DFT results

moganite (SiO₂), (001) surface, film thickness 10.3 Å by r²SCAN => EA 4.4 eV; vs expt.: SiO2 (amorphous): electron affinity = 0.9 eV (298 K)
GeTe, (112̄0)-oriented film, approximately 8 Å thick by r²SCAN+rVV10 => EA 4.1 eV
cubic BN (space group F4̄3m), (110) surface, film thickness 9.0 Å by PBE => EA 4.3 eV; vs expt.: BN (cubic, F-43m): electron affinity = -0.3 eV
trigonal GeSi₂C₂Sn (space group P3m1), (112̄0) surface, film thickness 5.2 Å by PBE => EA 4.3 eV
ZrSSe, isolated sheet by HSE06 (remark: doubtful) => EA 4.9 eV
orthorhombic LaSbO₄ (space group Pbcn), (010) surface, film thickness 12.9 Å by HSE06@PBE => EA 2.1 eV
W2MoS3Se3 (space group Cm), sheet, 2 layers by vdW-DF-cx (remark: doubtful) => EA 3.8 eV
monoclinic ZrTiN₂Cl₂ (space group P2/m), isolated sheet, 2-layer by LDA => EA 5.9 eV
SnGeSiN4 (space group P21/m), (010) surface, 4.7 Å film by HSE03 => EA 5.5 eV
Bi₂Sb₂SeTeS₄, isolated sheet by r²SCAN+D3(BJ) (remark: doubtful) => EA 4.7 eV
rhombohedral In₂CS (space group R3m), (112̄0) surface, film thickness 3.8 Å by PBEsol => EA 4.2 eV
cubic NiP₂ (space group Pa3̄), (001) surface, film thickness 5.4 Å by r²SCAN => EA 4.8 eV